Calculated properties

compound & symmetry & case & theory & result \\
\hline
H6Cu3NiO6Cl2 & R-3m & neutral Cu vacancy, 36-atom cell & PBEsol+DMFT & largest lasting moment of a d shell in the paramagnet 1.015 μB; largest instantaneous moment of a d shell 1.331 μB \\
Ta2Co3Al3 & P-4m2 & - & PBEsol+DMFT & largest lasting moment of a d shell in the paramagnet 0.495 μB; largest instantaneous moment of a d shell 1.514 μB; mass enhancement of the quasiparticles 1.512 \\